{"formula": "chlorine interstitial defect in amorphous In-Ga-Zn oxide of metal composition In:Ga:Zn = 4:2:3", "case": "charge -1, as a chloride ion, with Cl bonded to Zn at 2.25 Å, In at 2.73 Å, Zn at 2.74 Å", "xc": "r²SCAN", "remark": "a learned potential made the glass", "highest harmonic wavenumber of the defect's atoms, with the host held [cm-1]": 303, "Bader charge of that Cl [e]": -0.67}
{"formula": "interstitial F in amorphous InGaZnO4 (cooling rate of 270 × 10¹² K/s)", "case": "charge -1, as a fluoride ion, with F bonded to In at 2.17 Å, In at 2.17 Å, Zn at 2.27 Å", "xc": "r²SCAN", "remark": "a learned potential made the glass", "highest harmonic wavenumber of the defect's atoms, with the host held [cm-1]": 398, "Bader charge of that F [e]": -0.78}